Computed values

## a single Os adatom at an A step (with a square microfacet) of Os(0001)
r²SCAN+rVV10 results
distance to the closest Os atom at the foot of the step: 2.48 angstrom
Bader net atomic charge at the bottom of the step: -0.11 e
magnitude of the Hirshfeld spin moment at the step's foot: 0.01 μB